First-principles data

Within DFT (r2SCAN), Bi on Ti's site in cubic SrTiO3 (Pm-3m) (remark: this charge state isn't settled) is found to have a nearest-neighbour distance dNN of Bi (neighbour: O), charge +1 of 2.04 Å, a magnitude of the Bi displacement from its lattice site for defect charge +1 of 0.00 Å, a nearest-neighbour distance dNN of Bi (neighbour: O), charge -1 of 2.19 Å and a magnitude of the Bi displacement from its lattice site for defect charge -1 of 0.07 Å.